Calculations on cubic Cs3HO4Te (space group P-43m, #215) with PBEsol yield a compression modulus of 19 GPa.